Simulation summary

With ωB97M-V//ωB97X-D3(BJ), we obtain for the gas-phase dissociation TaCl4(NEt2)⁻ → TaCl4⁻ + NEt2 (remark: not checked against measurements; a ground state's spin is unsure) a reaction energy for dissociation at 0 K of 3.40 eV.
With r²SCAN+rVV10, we obtain for monoclinic (P21/c) ZrO2 with Y on 12.5% of the cation sites, Ti on 6.25% of the cation sites and compensating vacancies on 3.12% of the O sites (stress-free, one quasi-random Zr26Y4Ti2O62 cell) (remark: not checked against measurements; the polar phase is strongly distorted) a relative energy with respect to the ferroelectric Pca2_1 phase of -10.6 meV per formula unit.
With r²SCAN+rVV10, we obtain for AlMe3 adsorbed on fluorinated rutile SnO2(110), with 4.7 terminal F and 4.7 bridging F per nm² (coverage 0.78 per nm², reacted: its Al on 2 F, rearranged, and in the adsorbate 1 Al-C bond opened and 1 C-C bond formed) (remark: electrons probably enter the slab's conduction band, so it's sensitive to the cell and method) a total Bader charge of the atoms originally in the adsorbate of 1.83 e and a shift in the local vacuum level above the surface upon adsorption of -3.15 eV.
Calculations on tetragonal (P4mm) PbTiO₃(001) sandwiched between RuO₂-terminated SrRuO₃(001) electrodes under short-circuit conditions (17 cation planes thick, ending in PbO, cubic perovskite SrRuO3 strained to fit the film, abrupt single-domain model, with Sr in place of all the outermost cations at its top interface, polarized toward the top interface, planes counted from the interface that the polarization points away from) with r²SCAN+rVV10 (remark: not checked against measurements) yield a mean Bader charge per cation in cation plane 7 of 1.44 e, a mean Bader charge per cation in cation plane 8 of 2.32 e, a mean Bader charge per cation in cation plane 9 of 1.44 e, a mean Bader charge per cation in cation plane 10 of 2.32 e, a mean Bader charge per cation in cation plane 11 of 1.44 e and a mean Bader charge per cation in cation plane 12 of 2.32 e.
With r²SCAN, we obtain for Rh replacing Hf in HZO (space group #7) (polar o-phase, (001) planes stacked Hf/Zr/Hf/Zr, q = -3) (remark: such values missed their lab check) an initial-state chemical shift of the oxygen 1s binding energy for one atom 3.1 Å from the centre of the defect, referenced to the perfect lattice of -0.99 eV, an initial-state chemical shift of the oxygen 1s binding energy for one atom 3.3 Å from the centre of the defect, referenced to the perfect lattice of -0.91 eV, an initial-state O 1s core-level shift (CLS) in binding energy vs. pristine bulk, mean over 2 atoms 3.4 Å from the defect centre of -0.36 eV and an initial-state chemical shift of the oxygen 1s binding energy for one atom 3.6 Å from the centre of the defect, referenced to the perfect lattice of -0.31 eV.
With r²SCAN+rVV10, we obtain for aniline adsorbed on Mo(110), with half a layer of O in threefold hollows (2×1) (adsorbed as the whole molecule, 0.89 per square nanometre) a Bader charge on the adsorbate (net, positive for electron loss) of 0.15 e and a ΔΦ_ads of -0.95 eV.
Calculations on the gas-phase reaction [ZnCl(NMe2)]2 → 2 ZnCl(NMe2) with r²SCAN-D4//PBE0-D3(BJ) (remark: not checked against measurements) yield a ΔH_diss at 298 K of 173.2 kJ mol⁻¹.
Calculations on Al(N(CH3)2)2(acac) adsorbed on Al-terminated θ-CuAl2(001) (acac: acetylacetonate) with detailed balance with unit sticking on rev-vdW-DF2 (remark: this method missed its lab check on binding energies) yield a log10 k_des (s⁻¹) at 200 °C of -7.4, a log10 k_des (s⁻¹) at 300 °C of -2.4 and a log10 k_des (s⁻¹) at 400 °C of 1.0.